According to r²SCAN, orthorhombic B2 C2 Mg1(111) surface (Cmce) (terminated by B over C, B, C and BC, from the bulk band edges) has a valence band maximum below the vacuum level of 4.7 eV.
According to r2SCAN+rVV10, the (110) surface of In4GeSb2Te (I-42m) (ending in half a plane of Sb over In, from the bulk band edges) has a valence band maximum below the vacuum level of 5.1 eV.
According to r2SCAN+U, tetragonal Co1 O4 Sb2(100) surface (P42/m) (terminated by SbO2 over Sb (out of Sb2O2) and O, from the bulk band edges) has a valence band maximum below the vacuum level of 6.6 eV.
At the HSE06 level, the (210) surface of Al4SbAs3 (P-43m) (ending in Al over 2 As, from the bulk band edges) shows a valence band maximum below the vacuum level of 5.4 eV.
According to HSE06, tetragonal Ca1 Cu2 F8(112) surface (I422) (terminated by F over 2 F, from the bulk band edges) has a valence band maximum below the vacuum level of 11.1 eV.
According to HSE06, orthorhombic Ba3 O1 Sb2(010) surface (Pbam) (terminated by Ba over O, from the bulk band edges) has a valence band maximum below the vacuum level of 1.9 eV.
At the r²SCAN level, the (110) surface of Zn2GeSiN4 (I-4) (ending in N over ZnGe, from the bulk band edges) shows a valence band maximum below the vacuum level of 6.4 eV.
According to r²SCAN, orthorhombic Cu1 Hf1 S4 Y1(110) surface (Imma) (terminated by a half-occupied layer of Cu over YHfS4, from the bulk band edges) has a valence band maximum below the vacuum level of 5.0 eV.
According to r²SCAN, the (010) surface of CaPb2UO6 (P21/c) (ending in O over O, from the bulk band edges) has a valence band maximum below the vacuum level of 5.9 eV.
According to HSE06, hexagonal Li1 O2 Ta1(10-10) surface (P63/mmc) (terminated by Ta (out of TaO2) over 2 O (out of TaO2) and 2 Li, from the bulk band edges) has a valence band maximum below the vacuum level of 4.2 eV.
At the HSE06 level, trigonal Ba3 O9 Sc2 W1(01-11) surface (P-3m1) (terminated by O over Ba3O, from the bulk band edges) shows a valence band maximum below the vacuum level of 4.5 eV.
According to HSE06, the (100) surface of SrBi2Ta2O9 (Aea2) (ending in half a plane of O over SrBi2Ta2O3, from the bulk band edges) has a valence band maximum below the vacuum level of 7.8 eV.
At the r2SCAN+U level, monoclinic B2 Mg3 Mn1 O8(11-1) surface (C2/m) (terminated by O over O and O, from the bulk band edges) shows a valence band maximum below the vacuum level of 6.7 eV.
At the HSE06 level, rhombohedral Ge2 Nb2 Ru3(01-15) surface (R3m) (terminated by Ge over Ru and Nb, from the bulk band edges) shows a valence band maximum below the vacuum level of 4.7 eV.
According to r²SCAN, tetragonal Cu1 O1 Rb1(110) surface (I4/mmm) (terminated by 2 Rb over CuO2, from the bulk band edges) has a valence band maximum below the vacuum level of 2.5 eV.
According to r²SCAN, monoclinic Ba3 Mo1 O6(11-1) surface (C2/m) (terminated by O over BaMoO2, from the bulk band edges) has a valence band maximum below the vacuum level of 5.0 eV.